DFT results

Formula, Case, Method, Remark, "Adsorption energy of the intact molecule, negative when bound [eV]"
amorphous Si3N4 with 4.3 NH2 and 4.3 NH per nm², "bis(tert-butylimido)bis(dimethylamido)molybdenum adsorbed on a full inhibitor layer of acetic acid (bound by AcOH + NH2* → C2H3O2* + NH3; 4.3 per nm²), less one molecule per cell,, 1.16 nm² cell", optB88-vdW//r2SCAN+rVV10, not checked against measurements; one patch of a glass that a learned potential made; the slab has a lower form, -1.27
bare TiN(100) surface, "bis(ethylcyclopentadienyl)ruthenium adsorbed on a full inhibitor layer of aniline (bound by aniline → C6H6N* + ½ H2; 4.5 per nm²), 1.78 nm² cell", r2SCAN+rVV10, not checked against measurements, -0.59